Calculated properties

r²SCAN predicts that Rb₅BrF₄ in No. 166 has a mass density of 3.82 g/cc, a formation energy ΔEcp relative to the most competing phases of 35 meV/atom and a cohesive energy (E_coh) of 3.52 eV atom⁻¹.